Simulation summary

RPBE run on Mn6 cluster on Ta(110), lowest form found, unreacted with the surface (remark: the same calculation in r2SCAN+rVV10 missed its lab check; its magnetic state differs between methods) finished: cluster binding energy per atom vs. separated adatoms on the surface (positive = bound) = 0.12 eV, dissociation energy for loss of one atom as an isolated adatom = 0.20 eV, binding energy per atom relative to free atoms (positive = bound) = 3.13 eV, splitting energy into 4-atom + 2-atom adsorbed clusters = 0.30 eV, splitting energy into 3-atom + 3-atom adsorbed clusters = 0.25 eV
harmonic transition-state theory on r2SCAN+rVV10//rev-vdW-DF2 run on SiH₄(ads) → SiH₃(ads) + H(ads) on Si-terminated tetragonal MoSi₂(112), PF₃-precovered at 4.0 nm⁻², 1.24 nm² cell (remark: the same calculation in rev-vdW-DF2 missed its lab check on clean surfaces' barriers; the surface itself rearranges; the layer rearranges into a lower form than its reference; an adsorbed state may be short-lived; the layer has a lower arrangement that the search missed; counts from the reactant's rearranged layer; the top may be too high, as its layer is in a higher form than the reactant's; the search may have missed a lower arrangement of the layer) finished: log₁₀ of the forward rate constant k_f (s⁻¹) at 200 °C = 4.3, log₁₀ of the forward rate constant k_f (s⁻¹) at 300 °C = 5.6, log₁₀ of the forward rate constant k_f (s⁻¹) at 400 °C = 6.5
DD-PBE0 on HSE06 geometries run on cassiterite (SnO₂), cobalt dopant on a tin site, charge 0, spin 1/2, about D2h symmetry, nucleus: Sn with 6 O at 2.06 to 2.07 Å, 5.74 Å from the atom with the most spin, mean of 8 alike (remark: the isotropic part lacks core polarization) finished: a_iso(¹¹⁹Sn) = -4.00 MHz, anisotropic ¹¹⁹Sn hyperfine coupling constant b (A∥ = a + 2b) = -0.10 MHz
hybrid DFT (HSE06) run on beta-Si₃N₄ (P6₃/m), complex formed by a hafnium dopant on a silicon site and an oxygen dopant on a nitrogen site, charge 0, spin 1/2, on the N site with 3 Si at a mean 1.73 Å, about Cs symmetry, nucleus: Si with 4 N at 1.73 to 1.74 Å, 4.64 Å from the atom with the most spin (remark: this charge is never the stable one; the isotropic part lacks core polarization) finished: ²⁹Si A-tensor principal component of least magnitude = -40.8 MHz, median-magnitude eigenvalue of A(²⁹Si) = -40.9 MHz, largest-magnitude principal value of the ²⁹Si hyperfine tensor = -48.3 MHz
r2SCAN+rVV10 run on Ge(111), with one Cl on each top Ge atom, after adsorbing 21.7 O per nm², removal of one surface atom as GeCl2(g), 1.25 nm² cell (remark: not checked against measurements; a rebuilt layer, which a real surface needn't reach; an upper bound) finished: removal energy at the easiest site found, with any ligands taken from the surface = 5.37 eV
r2SCAN+rVV10 on rescaled r2SCAN geometries run on Al₃Ti (I4/mmm), V_Al–P complex, the lowest of the inequivalent Al sites (remark: not checked against measurements) finished: base-10 logarithm of the number of vacancies per host atom needed to bind half of the phosphorus atoms at 100 °C = -62.2, base-10 logarithm of the number of vacancies per host atom needed to bind half of the phosphorus atoms at 400 °C = -34.8, base-10 logarithm of the number of vacancies per host atom needed to bind half of the phosphorus atoms at 800 °C = -22.1
PBEsol ΔSCF on r2SCAN geometries run on zinc-blende ZnSe (F-43m), Al on Zn's site next to In on Zn's site, charge 0, atom: In with 4 Se at 2.67 to 3.35 Å, 1 Al at 2.76 Å and 2 Zn at 3.23 Å, part of the defect (remark: such values missed their lab check, which had only other elements) finished: In 3d core-level binding energy shift relative to substitutional In on the Zn site in charge state +1 = -1.43 eV
PBE0-D3(BJ)//ωB97X-D3(BJ) run on gas-phase ligand-exchange reaction MoF₅ + SiH₂I₂ → MoF₄I + SiH₂FI (remark: not checked against measurements) finished: ΔH of reaction at 298 K = -57.5 kJ/mol
RPBE ΔSCF on r2SCAN+rVV10 geometries run on clean Co(0001), C atom (in C2H5; bonded to 2 H and C, and to 3 Co of the surface; one of 2 alike) of the adsorbed product of the step ZnEt* → Zn* + Et* (earlier: ZnEt2 dissociates at its bond to Et), coverage 1.19 per nm² (remark: not checked against measurements; the product may have lower forms) finished: C 1s CLS (reference: C bonded to 3 H and C in gas-phase Et2Zn, work function φ of the adsorbate-free surface added) = -1.41 eV
rev-vdW-DF2 run on the transition state for diffusion of O into the Si/Ti-terminated Ti5Si3(0001) surface, the most weakly bound atom of an adsorbed layer of 10.4 O atoms/nm² (5 per cell), with the others left on the surface, between its most stable site up to 2.15 Å deep and that 2.15 to 4.3 Å deep finished: Δz of O from the topmost clean-surface atoms (positive outward) = -2.63 angstrom, shortest O–Ti distance = 1.88 angstrom, nearest-neighbor O–O distance between this atom and the rest of the layer = 3.84 angstrom, Bader effective charge of O = -1.27 e
PBEsol (partly with r2SCAN force constants) + T-matrix and Boltzmann transport run on 4H-SiC (P63mc), Mo on Si's site, 4H polytype, quasi-cubic (k) Si site, charge +1, 1 unpaired electron, no free-carrier scattering, 1e20 defects/cm³, averaged over directions (remark: the same calculation in r2SCAN missed its lab check on dopants that give free carriers; the defect's scattering is probably a little low; leaves out scattering by the defect's spin or reorientation; rough, as its electronic state depends on the k-points; the force constants are rough; sensitive to a small gap between the defect's levels) finished: κ_L (300 K, boundary MFP 20 nm) = 23.8 W/(m K), κ_L (300 K, boundary MFP 100 nm) = 47.2 W/(m K), κ_L (300 K, boundary MFP 1000 nm) = 73.9 W/(m K)
harmonic transition-state theory on optB88-vdW//rev-vdW-DF2 run on the reaction H2O* + I* → HI* + OH* on Al-terminated D023-ZrAl3(110) (remark: the same calculation in rev-vdW-DF2 missed its lab check on barriers) finished: lg(k_f/s⁻¹) at 200 °C, site-normalised, unit coverages = 5.8, lg(k_f/s⁻¹) at 300 °C, site-normalised, unit coverages = 6.8, lg(k_f/s⁻¹) at 400 °C, site-normalised, unit coverages = 7.6, common logarithm of the rate constant of the back reaction in s⁻¹ per site, at 300 °C and unit coverages = 10.0
HSE06 ΔSCF on r2SCAN+rVV10 geometries run on bare anatase TiO2(101), surface Ti atom (bonded to 5 O, and to N of the adsorbate; 0.7 Å below the adsorbate-free surface's top heavy atom) beside intact adsorbed NH3, coverage 0.86 per nm² (remark: less sure for a transition metal in a compound) finished: Ti 2p3/2 CLS relative to the substrate component = -0.01 eV
PBEsol on r2SCAN geometries run on V₂N (P-31m), cadmium dopant on a vanadium site, rich limits set by the pure elements or spontaneous vacancies, ignoring other compounds (remark: not checked against measurements) finished: Cd impurity formation energy in the V-rich limit, referenced to bulk Cd = 4.38 eV, Cd impurity formation energy in the N-rich limit, referenced to bulk Cd = 2.70 eV
LC-ωPBE-D3(BJ)/SMD//B3LYP-D4 run on aqueous cleavage of the In-O bond of In(OH)2(H2O)-OSn(OH)3 (a cluster model of an oxide of In, Ga, Zn or Sn, such as IGZO or ITO) by H2O2 (keeping its O-O bond), 3 further explicit waters, etchant at 1 mol/L, a path on which the metal first binds the new group (remark: this method missed its lab check; the metal has fewer neighbors than in many solids, so may react far more easily than its film; the metal may hold too few waters; ωB97M-V's barriers on metals are below measured ones; forms with a further bridge, which can be much lower, were left out) finished: overall free-energy barrier ΔG‡ (25 °C, largest climb from the reactants or any earlier minimum) = 52.4 kJ/mol, base-10 logarithm of the per-bond Eyring rate in s⁻¹ at 25 °C and an etchant concentration of 1 mol L⁻¹ = 3.6
PBEsol on r2SCAN geometries run on TiSi2 (Cmcm), Sc on Ti's site (remark: not checked against measurements) finished: Sc impurity formation energy, referenced to bulk Sc and bulk Ti = 0.21 eV